Computed values

| Compound | Symmetry | Case | Theory | Surface energy [J m⁻²] |
|---|---|---|---|---|
| (01-15) Al<sub>3</sub>ZnZr<sub>2</sub> surface | R-3m | - | r²SCAN | 1.92 |
| (20-25) Dy<sub>2</sub>Rh<sub>3</sub>Si surface | R-3m | - | r²SCAN | 1.67 |
| Li2CaGeSe4 | I-42m | (110) surface | r2SCAN+rVV10 | 0.51 |
| (114) CGe<sub>3</sub>P<sub>16</sub>Si<sub>4</sub>Zn<sub>8</sub> surface | I-4 | - | r²SCAN | 0.92 |
| (11-20) Cs<sub>4</sub>F<sub>6</sub>Mg surface | R-3c | - | r2SCAN+rVV10 | 0.33 |
| (11-20) hexagonal BOs surface | - | - | r²SCAN | 3.57 |
| ZrTa3N6 | Ia-3 | (111) surface | r²SCAN | 1.33 |
| (130) Fe<sub>5</sub>Ir surface | Cmmm | - | r²SCAN | 2.65 |